Cs₄CuAg₃O₄ in Fmm2 by r²SCAN -> atomic volume 26.5 A^3/atom
Y₂NiZn in P4/mmm, (110) face, 12.1 Å thin film by HISS (remark: doubtful: it includes the strain energy of another functional's geometry) -> E_surf 1.19 J m-2
Ce₂Fe₁₂Co₅ in R3̄m, Vac_Co (q = 0) (13-fold site), 38 atoms/cell by GGA-PBEsol (remark: doubtful) -> average DOS within approximately ±0.4 eV of the Fermi level 1.410 states/eV per atom, spin polarization around the Fermi energy -26.26 %, total spin moment per cell 60.23 μ_B, maximum local spin moment 2.191 μ_B
Rb₂InGaAs₂O in Cm by LDA -> calculated band gap 0.74 eV
Ga₈SeS₇ in Cm by PET-MAD-S 1.6+D3(BJ) (machine-learned potential) -> bulk modulus B 38 GPa
Ba2UCuO6 in I4/m, S substituting for O (4-fold site), 1 in 18 by GGA-PBEsol -> substitution energy E_sub 2.65 eV
InSb₂O₄Br in P4/mmm by GGA-PBEsol -> calculated largest gap near E_F 0.816 eV, calculated HOMO-LUMO gap 0.816 eV
MoAl in Fd3̄m by PET-MAD-S 1.6 (machine-learned potential) -> formation enthalpy -0.23 eV/atom
YAu₂Ga₂ in I4/mmm, (100) face, 6.0 Å thin film by GGA-PBEsol -> average DOS within approximately ±0.2 eV of the Fermi level 0.658 states/eV per atom
Hf2ZrNiPd3As4 in Cm by r²SCAN -> calculated band gap 0.51 eV
Ni₂CuIn₂ in P3̄m1 by N12 (remark: doubtful: it includes the strain energy of another functional's geometry) -> formation enthalpy -0.08 eV/atom
BaFe₂P₂O₈ in R3̄, Sn_P, with 25% tin by LDA+U -> total spin moment per cell 17 μ_B, maximum local spin moment 4.114 μ_B
Zr2TaNbTe8 in P-3m1 by BEEF-vdW -> average DOS within approximately ±0.4 eV of the Fermi level 0.516 states/eV per atom
LaPtGe₂ in P2₁/m, Vac_Ge (q = 0) (4-fold site), 32 atoms/cell by HSE -> average DOS within approximately ±0.4 eV of the Fermi level 0.348 states/eV per atom
Y₈As₄PSe₃ in R3̄m, Vac_Y (q = 0) (next to 3 As, 1 P and 2 Se), 32 atoms/cell by r²SCAN -> mean outward displacement of first-shell atoms from the defect site 0.016 angstrom, largest displacement of a host atom 0.095 angstrom
Co₅Ge₃ in P6₃/mcm, Zn_Ge, 1 in every 12 substituted by PET-OMat-S (machine-learned potential) -> substitution energy E_sub 0.56 eV
Ni₅GaBi in P4/mmm, Bi_Ni (q = 0) (12-fold site), supercell size: 28 atoms, reference: pure elements by optB86b-vdW (remark: doubtful: it includes the strain energy of another functional's geometry) -> energy of formation 3.57 eV
Pt2Ni3Al5 in P4/mmm, (101) surface, 5.8 Å film by BEEF-vdW (remark: doubtful: it includes the strain energy of another functional's geometry) -> E_surf 1.96 J m-2
Ni₂PtF₈ in C2/m by GGA-PBEsol (remark: not the ground state) -> Debye temperature from elastic constants 336.9 K
orthorhombic CuGeO3 in Pmma, Pt substituting for Ge, 1 in 8 by GGA-PBEsol (remark: not the ground state) -> total spin moment per cell 4 μ_B, maximum local spin moment 0.634 μ_B
NbW₇ in R3̄m, W_Nb (q = 0), Nb-rich case, periodic cell with 32 atoms by SG4 (remark: doubtful: it includes the strain energy of another functional's geometry) -> energy of formation 0.33 eV
Sc3SiSe, (100) film, about 15 Å thick (on the ordered crystal's own axes), with Fe for the outermost Sc by r²SCAN -> magnetic moment per atom 0.03 μB per atom
Cu₆BiSbSe₈ in Amm2 by HSE -> average DOS within approximately ±0.4 eV of the Fermi level 0.382 states/eV per atom
Ga₃AlBAs₅ in Cm, Sn_Ga (site 2 of 3), 1 in every 15 substituted by HSE -> calculated largest gap near E_F 1.239 eV, calculated HOMO-LUMO gap 0.000 eV
BaSc₂S₃ in P3̄m1, (112̄0) face, 7.6 Å thin film by r²SCAN -> workfunction 2.22 eV
MgPt₄Pd₄ in I4/mmm by BLYP -> average DOS within approximately ±0.4 eV of the Fermi level 1.006 states/eV per atom
monoclinic indium orthovanadate in C2/m, Nb_In (site 1 of 2), with 25% niobium by HSE -> calculated largest gap near E_F 2.238 eV, calculated HOMO-LUMO gap 2.238 eV, total spin moment per cell 2 μ_B, maximum local spin moment 0.730 μ_B
Ag₅Cu₃ in I4mm by GGA-PBEsol -> bulk modulus B 133 GPa
hexagonal caesium tetrafluoroaluminate in P6̄2m, Ga_Al, 1 in every 6 substituted by LDA (remark: doubtful: it includes the strain energy of another functional's geometry) -> substitution energy E_sub 3.92 eV
LaYSbO₂ in I4mm by r²SCAN -> average DOS within approximately ±0.2 eV of the Fermi level 0.150 states/eV per atom
Zr₂WGe₂ in P4/mbm, Ta_Zr, 1 in every 12 substituted by r²SCAN -> substitution energy E_sub 1.30 eV
Pt₈Cu in I4/mmm, Cu_Pt (q = 0) (next to 2 Cu and 10 Pt), Pt-rich case, periodic cell with 27 atoms by r²SCAN -> energy of formation 0.21 eV